GGA-PBEsol run on BaSrZr2O6 [Amm2] (remark: doubtful) finished: average distance from the Sr site to the atoms in its nearest-neighbour shell = 2.674 angstrom